First-principles data

Compound	Space group	System	Functional	Remark	Result
La2O2(O2)	C2/m	holes	r2SCAN+SOC	-	S at carrier concentration 1e+18 cm⁻³ and T = 300 K 675 μV/K; S at carrier concentration 1e+19 cm⁻³ and T = 300 K 477 μV/K; S at carrier concentration 1e+20 cm⁻³ and T = 300 K 286 μV/K; S at carrier concentration 1e+21 cm⁻³ and T = 300 K 141 μV/K
monoclinic Sc$_{2}$Te$_{3}$	C2/m	valence-band holes	HSE06+SOC	-	S at carrier concentration 1e+18 cm⁻³ and T = 300 K 343 μV/K; S at carrier concentration 1e+19 cm⁻³ and T = 300 K 175 μV/K; S at carrier concentration 1e+20 cm⁻³ and T = 300 K 54 μV/K
Y2Ti2O7	Cmc21	electrons	r2SCAN+SOC	-	S at carrier concentration 1e+18 cm⁻³ and T = 300 K -727 μV/K; S at carrier concentration 1e+19 cm⁻³ and T = 300 K -528 μV/K; S at carrier concentration 1e+20 cm⁻³ and T = 300 K -330 μV/K; S at carrier concentration 1e+21 cm⁻³ and T = 300 K -130 μV/K
Cd4ZnO5	I4	electrons	HSE06+SOC	-	S at carrier concentration 1e+18 cm⁻³ and T = 300 K -272 μV/K; S at carrier concentration 1e+19 cm⁻³ and T = 300 K -105 μV/K; S at carrier concentration 1e+20 cm⁻³ and T = 300 K -27 μV/K
tetragonal ordered BeSn$_{0.5}$Si$_{0.5}$P$_{2}$	I$\bar{4}$	n-type conduction	r2SCAN+SOC	-	S at carrier concentration 1e+18 cm⁻³ and T = 300 K -369 μV/K; S at carrier concentration 1e+19 cm⁻³ and T = 300 K -185 μV/K; S at carrier concentration 1e+20 cm⁻³ and T = 300 K -68 μV/K; S at carrier concentration 1e+21 cm⁻³ and T = 300 K -43 μV/K
Ga4GeSb2Te	I-42m	holes	HSE06+SOC	-	S at carrier concentration 1e+18 cm⁻³ and T = 300 K 371 μV/K; S at carrier concentration 1e+19 cm⁻³ and T = 300 K 200 μV/K; S at carrier concentration 1e+20 cm⁻³ and T = 300 K 76 μV/K
orthorhombic SrAl$_{4}$O$_{7}$	Pmn2$_{1}$	valence-band holes	r2SCAN+SOC	The holes are so heavy that they may hop rather than move in bands, which the calculation assumes	S at carrier concentration 1e+18 cm⁻³ and T = 300 K 741 μV/K; S at carrier concentration 1e+19 cm⁻³ and T = 300 K 542 μV/K; S at carrier concentration 1e+20 cm⁻³ and T = 300 K 344 μV/K; S at carrier concentration 1e+21 cm⁻³ and T = 300 K 152 μV/K
orthorhombic SrZn(CN$_{2}$)$_{2}$	Cmcm	valence-band holes	HSE06+SOC	-	S at carrier concentration 1e+18 cm⁻³ and T = 300 K 596 μV/K; S at carrier concentration 1e+19 cm⁻³ and T = 300 K 398 μV/K; S at carrier concentration 1e+20 cm⁻³ and T = 300 K 207 μV/K; S at carrier concentration 1e+21 cm⁻³ and T = 300 K 66 μV/K
monoclinic SrGaSbO$_{5}$	C2/c	valence-band holes	HSE06+SOC	-	S at carrier concentration 1e+18 cm⁻³ and T = 300 K 718 μV/K; S at carrier concentration 1e+19 cm⁻³ and T = 300 K 520 μV/K; S at carrier concentration 1e+20 cm⁻³ and T = 300 K 322 μV/K; S at carrier concentration 1e+21 cm⁻³ and T = 300 K 130 μV/K
tetragonal Ba$_{3}$Y$_{2}$O$_{6}$	I4/mmm	valence-band holes	r2SCAN+SOC	-	S at carrier concentration 1e+18 cm⁻³ and T = 300 K 580 μV/K; S at carrier concentration 1e+19 cm⁻³ and T = 300 K 382 μV/K; S at carrier concentration 1e+20 cm⁻³ and T = 300 K 188 μV/K; S at carrier concentration 1e+21 cm⁻³ and T = 300 K 91 μV/K
cubic TlAlO$_{2}$	Fd$\bar{3}$m	n-type conduction	r2SCAN+SOC	-	S at carrier concentration 1e+18 cm⁻³ and T = 300 K -392 μV/K; S at carrier concentration 1e+19 cm⁻³ and T = 300 K -203 μV/K; S at carrier concentration 1e+20 cm⁻³ and T = 300 K -66 μV/K; S at carrier concentration 1e+21 cm⁻³ and T = 300 K -85 μV/K
monoclinic PtN$_{2}$S$_{2}$	C2/m	valence-band holes	HSE06+SOC	-	S at carrier concentration 1e+18 cm⁻³ and T = 300 K 796 μV/K; S at carrier concentration 1e+19 cm⁻³ and T = 300 K 598 μV/K; S at carrier concentration 1e+20 cm⁻³ and T = 300 K 400 μV/K; S at carrier concentration 1e+21 cm⁻³ and T = 300 K 200 μV/K
elpasolite Cs$_{2}$KYF$_{6}$	-	n-type conduction	r2SCAN+SOC	-	S at carrier concentration 1e+18 cm⁻³ and T = 300 K -399 μV/K; S at carrier concentration 1e+19 cm⁻³ and T = 300 K -209 μV/K; S at carrier concentration 1e+20 cm⁻³ and T = 300 K -66 μV/K
trigonal CaMg$_{2}$SbAs	P3m1	valence-band holes	HSE06+SOC	-	S at carrier concentration 1e+18 cm⁻³ and T = 300 K 399 μV/K; S at carrier concentration 1e+19 cm⁻³ and T = 300 K 219 μV/K; S at carrier concentration 1e+20 cm⁻³ and T = 300 K 93 μV/K; S at carrier concentration 1e+21 cm⁻³ and T = 300 K 25 μV/K
rhombohedral Li$_{8}$Pb$_{3}$	R$\bar{3}$m	valence-band holes	r2SCAN+SOC	The undoped crystal's own electrons and holes change the coefficient by 10 μV/K or more up to 10²⁰ per cm³ at 300 K, up to 10²¹ at 600 K and up to 10²¹ at 900 K, and the second set's often at heavier doping and lower temperature too. Those values hang on the overlap, and on giving electrons and holes the same relaxation time. r2SCAN can close a real gap. HSE06 gives these bands no gap	S at carrier concentration 1e+18 cm⁻³ and T = 300 K 2 μV/K; S at carrier concentration 1e+19 cm⁻³ and T = 300 K 2 μV/K; S at carrier concentration 1e+20 cm⁻³ and T = 300 K 2 μV/K; S at carrier concentration 1e+21 cm⁻³ and T = 300 K 1 μV/K
cubic Cs$_{2}$PtH$_{6}$	Fm$\bar{3}$m	valence-band holes	HSE06+SOC	-	S at carrier concentration 1e+18 cm⁻³ and T = 300 K 710 μV/K; S at carrier concentration 1e+19 cm⁻³ and T = 300 K 512 μV/K; S at carrier concentration 1e+20 cm⁻³ and T = 300 K 316 μV/K; S at carrier concentration 1e+21 cm⁻³ and T = 300 K 137 μV/K
monoclinic PdSnSe$_{4}$	C2/m	n-type conduction	HSE06+SOC	-	S at carrier concentration 1e+18 cm⁻³ and T = 300 K -557 μV/K; S at carrier concentration 1e+19 cm⁻³ and T = 300 K -362 μV/K; S at carrier concentration 1e+20 cm⁻³ and T = 300 K -178 μV/K; S at carrier concentration 1e+21 cm⁻³ and T = 300 K -75 μV/K
triclinic C$_{7}$H$_{4}$N$_{3}$OTl	P$\bar{1}$	valence-band holes	r2SCAN+SOC	The holes are so heavy that they may hop rather than move in bands, which the calculation assumes	S at carrier concentration 1e+18 cm⁻³ and T = 300 K 688 μV/K; S at carrier concentration 1e+19 cm⁻³ and T = 300 K 490 μV/K; S at carrier concentration 1e+20 cm⁻³ and T = 300 K 291 μV/K; S at carrier concentration 1e+21 cm⁻³ and T = 300 K 93 μV/K
NaSr3NbO6	R-3c	electrons	r2SCAN+SOC	-	S at carrier concentration 1e+18 cm⁻³ and T = 300 K -667 μV/K; S at carrier concentration 1e+19 cm⁻³ and T = 300 K -469 μV/K; S at carrier concentration 1e+20 cm⁻³ and T = 300 K -277 μV/K; S at carrier concentration 1e+21 cm⁻³ and T = 300 K -111 μV/K
trigonal Tl$_{3}$V$_{5}$O$_{14}$	P31m	valence-band holes	r2SCAN+SOC	-	S at carrier concentration 1e+18 cm⁻³ and T = 300 K 704 μV/K; S at carrier concentration 1e+19 cm⁻³ and T = 300 K 505 μV/K; S at carrier concentration 1e+20 cm⁻³ and T = 300 K 306 μV/K; S at carrier concentration 1e+21 cm⁻³ and T = 300 K 108 μV/K
SrAl2SiO3N2	P212121	electrons	HSE06+SOC	-	S at carrier concentration 1e+18 cm⁻³ and T = 300 K -373 μV/K; S at carrier concentration 1e+19 cm⁻³ and T = 300 K -185 μV/K; S at carrier concentration 1e+20 cm⁻³ and T = 300 K -54 μV/K
β-Li$_{3}$TaO$_{4}$	-	n-type conduction	HSE06+SOC	-	S at carrier concentration 1e+18 cm⁻³ and T = 300 K -611 μV/K; S at carrier concentration 1e+19 cm⁻³ and T = 300 K -414 μV/K; S at carrier concentration 1e+20 cm⁻³ and T = 300 K -236 μV/K; S at carrier concentration 1e+21 cm⁻³ and T = 300 K -114 μV/K
CdZnSe2	I-42d	holes	HSE06+SOC	-	S at carrier concentration 1e+18 cm⁻³ and T = 300 K 497 μV/K; S at carrier concentration 1e+19 cm⁻³ and T = 300 K 303 μV/K; S at carrier concentration 1e+20 cm⁻³ and T = 300 K 131 μV/K; S at carrier concentration 1e+21 cm⁻³ and T = 300 K 44 μV/K
monoclinic Bi$_{2}$O$_{3}$	P2$_{1}$/c	n-type conduction	r2SCAN+SOC	-	S at carrier concentration 1e+18 cm⁻³ and T = 300 K -634 μV/K; S at carrier concentration 1e+19 cm⁻³ and T = 300 K -436 μV/K; S at carrier concentration 1e+20 cm⁻³ and T = 300 K -243 μV/K; S at carrier concentration 1e+21 cm⁻³ and T = 300 K -73 μV/K